An O atom (neighbours Zn at 1.84 Å (which has 3 O), In at 2.09 Å (6 O), In at 2.11 Å (6 O); 3.0 Å from the defect) at an O vacancy (charge 0; the missing O was bonded to 1 In, 1 Ga and 2 Zn; nearest metals Ga at 1.7 Å, In at 1.8 Å, Zn at 2.5 Å, Zn at 2.6 Å and Ga at 3.4 Å) in amorphous InGaZnO4 (cooled at 270 K/ps) was studied in HSE06 on r2SCAN geometries (remark: such values missed their lab check; a learned potential made the glass), where its quadrupole coupling C_Q of ¹⁷O equals 4.23 MHz and its field-gradient asymmetry η equals 0.35.
hydrogen interstitial near the heterointerface of an amorphous HfO$_{2}$ film on amorphous SiO$_{2}$ (0.5 Å into the amorphous SiO2 from interface 2, bonded to 1 O at charge +1, bonded to 1 Si at charge -1) was studied in TASK (remark: one site in one model; the H stays a proton, with its electrons on the stack's own atoms; the same calculation in HSE06 missed its lab check), where its effective correlation energy U (charge 0) equals -3.40 eV.
a free-standing (11-20) film of 10 cation layers cut from wurtzite (P63mc) AlN (with 4 H2O taken up on each face per 27 Å² cell) was studied in r2SCAN+rVV10 (remark: not checked against measurements; some molecules are loosely bound and turn easily; sensitive to the arrangement of H), where its magnitude of the difference between its faces' vacuum levels equals 0.00 eV and its change in ionisation energy from the bare film (from the bulk band edge, mean of both faces) equals 0.92 eV.
Within harmonic transition-state theory on optB88-vdW//rev-vdW-DF2, COOH(ads) → CO(ads) + OH(ads) on mixed-terminated (Al/Sc) Al$_{3}$Sc(111) (remark: the same calculation in rev-vdW-DF2 missed its lab check on barriers) is found to have a log10 of the forward rate constant in s⁻¹ (200 °C) of 9.9, a log10 of the forward rate constant in s⁻¹ (300 °C) of 10.7, a log10 of the forward rate constant in s⁻¹ (400 °C) of 11.3 and a log10 of the backward rate constant in s⁻¹ (300 °C, per site at unit coverages) of -1.5.
Within LC-ωPBE-D3(BJ)/SMD//B3LYP-D4, the aqueous cleavage of the Si-O bond of Si(OH)3-OSi(OH)3 (a cluster model of SiO2) by H3PO4 (3 further explicit waters, etchant at 1 mol/L, associative path) (remark: this method missed its lab check; in ωB97M-V/SMD it lies below a neighboring minimum, so is no barrier from that side) is found to have a Gibbs energy of the first transition state relative to the separated reactants (Si-O forms, 25 °C) of 58.3 kJ/mol, a Gibbs energy of the second transition state relative to the separated reactants (H transfer, 25 °C) of 65.9 kJ/mol and a Gibbs energy of the third transition state relative to the separated reactants (Si-O breaks, 25 °C) of 73.6 kJ/mol.
the surface reaction Ru(C$_{2}$H$_{5}$)Cl(CO)$_{3}$_ads → RuCl(CO)$_{3}$_ads + C$_{2}$H$_{5}$_ads over Ru(0001) was studied in harmonic transition-state theory on optB88-vdW//rev-vdW-DF2 (remark: the same calculation in rev-vdW-DF2 missed its lab check on barriers; only an estimate, as no saddle converged), where its log10 of the backward rate constant in s⁻¹ (300 °C, per site at unit coverages) equals -3.7.
The C self-interstitial ($\mathrm{C_{i}}$) in 3C-silicon carbide [F-43m, No. 216] (3C polytype, charge 0, spin 1, about D2d symmetry, nucleus: Si with 4 C at 1.88 to 1.90 Å, 3.05 Å from the atom with the most spin, mean of 4 alike) was studied in hybrid DFT (HSE06), where its net spin on the atom (in its Voronoi cell) equals 0.001 electrons and its net s spin on the atom (in its PAW sphere) equals 0.001 electrons.
the gas-phase reaction AlBr3(NH3) → AlBr3 + NH3 was studied in CCSD(T)//PBE0-D3(BJ), where its bond dissociation enthalpy at 298 K equals 151.0 kJ/mol.
One impact of a neutral 50 eV Ar atom on F/Si(100) at a coverage of 13.5 atoms/nm² (starting from the clean p(2×2) buckled-dimer surface) (incident at 75° from the normal, on a line that passes 1.42 Å from F 0.9 Å above the top and 1.69 Å from F 0.3 Å above the top, slab at 0 K, depths below the host's highest atom, negative above it) was studied in r2SCAN molecular dynamics (remark: one trajectory, not a mean), where its distance from the projectile to its nearest atom (at 0.8 fs) equals 3.31 Å, its distance from the projectile to its nearest atom (at 5 fs) equals 3.26 Å, its distance from the projectile to its nearest atom (at 9.2 fs) equals 2.91 Å, its distance from the projectile to its nearest atom (at 13.4 fs) equals 2.51 Å, its distance from the projectile to its nearest atom (at 17.6 fs) equals 2.23 Å and its distance from the projectile to its nearest atom (at 21.8 fs) equals 2.16 Å.
Within r2SCAN on r2SCAN+rVV10 geometries, a freestanding polar orthorhombic (Pmn2_1) HfO$_{2}$ (011) slab with 5 cation layers (indexed on a 3.4 × 5.1 × 3.8 Å cell, at +1.5% biaxial strain, bare) (remark: not checked against measurements; includes the effect of the field from its faces' net charge) is found to have an excess energy per surface area (mean of both faces, relative to the equally strained crystal) of 1.361 J/m² and an energy relative to the bulk monoclinic (P21/c) phase without strain of 515.6 meV per cation.
The Al-vacancy pair (AlSi–VN) in beta-silicon nitride (in its lowest form at each charge) was studied in DFT (r2SCAN) (remark: the supercell may bias an open shell's anisotropy; not checked against measurements), where its slope of the formation energy with tensile biaxial strain in the (001) plane (charge -1, Fermi level at the valence band top) equals -35 meV/%, its slope of the formation energy with tensile strain under uniaxial stress along [100] (charge -1, Fermi level at the valence band top, minimum over orientations) equals -110 meV/% and its slope of the formation energy with tensile strain under uniaxial stress along [100] (charge -1, Fermi level at the valence band top, maximum over orientations) equals 44 meV/%.
The ligand transfer F* + SiHCl(CH3)2 → H* + SiFCl(CH3)2, which hands H to a top Al atom (originally bonded to 3 O and 3 F) on fluorinated α-Al2O3(0001), with 15.3 F per nm² (1.37 nm² cell) was studied in HSE06-D3(BJ)//r2SCAN+rVV10 (remark: not checked against measurements), where its adsorption energy before reaction (negative if bound) equals -0.38 eV, its reaction energy (from the separated reactants to the separated products) equals 0.65 eV, its reaction energy (from the separated reactants to the adsorbed products, before desorption) equals 0.22 eV and its desorption energy of the gaseous product equals 0.43 eV.
Within DFT (r2SCAN), V_O near the SiO$_{2}$/Si(110) interface (5.5 Å into the amorphous SiO2 from interface 2, at a site bonded to 2 Si) (remark: one site in one model; not converged with the cell's size; the same calculation in HSE06 missed its lab check) is found to have an effective correlation energy U (charge +1) of -1.17 eV.
wz-AlN with Zr and compensating vacancies on 12.5% and 4.17% of the cation lattice sites, respectively (stress-free, one quasi-random Al40Zr6N48 cell) was studied in r2SCAN+rVV10 (remark: not checked against measurements), where its lattice constant a equals 3.183 Å and its lattice constant c equals 4.966 Å.
The band of the Si-H stretch of SiH3 bonded to O (2 modes per cell) at the reacting site after the step Hf-O-H* + SiH3(NiPr2) → Hf-O-SiH3* + HNiPr2 (earlier: HfCl4 binds at O-H and loses Cl as HCl, then H2O replaces the grafted group's Cl with OH, releasing HCl (three times)) on alpha-cristobalite SiO$_{2}$ (101) surface carrying 4.9 × 10¹⁴ single silanols/cm² (1.6 nm² cell) was studied in DFT (PBEsol) (remark: the product may have lower forms), where its mean length of the stretching bonds equals 1.497 Å.
Within r2SCAN+rVV10, CF$_{3}$COOH(ads) on clean Ir(111) (coverage 0.98 per nm², intact) is found to have a shortest bond from adsorbate O to surface Ir of 2.05 Å, a shortest bond from adsorbate C to surface Ir of 2.10 Å, a largest change in C-O bond length on adsorption of 0.179 Å, a largest change in C-F bond length on adsorption of 0.010 Å and a largest change in C-C bond length on adsorption of -0.007 Å.